SnHgCuAgTe4(112) surface (space group I-4, tetragonal) by DFT-r2SCAN => surface energy σ 0.32 J/m²